DFT results

Calculations on MoO2Cl2 adsorbed on a full inhibitor layer of 3-hexyne (bound by hexyne → C6H9* + ½ H2; 3.3 per nm²), less one molecule per cell, on Mo (110), bare (slab cell with a surface area of 1.54 nm²) with r2SCAN+rVV10 yield a minimum O(molecule)–Mo(surface) distance of 2.07 angstrom, a minimum distance between molybdenum atoms of the molecule and surface molybdenum atoms of 2.68 angstrom, a z(Mo, precursor) − z(top heavy atom, undisturbed layer) of -1.8 angstrom and a net Bader charge of the adsorbed molecule of -2.28 e.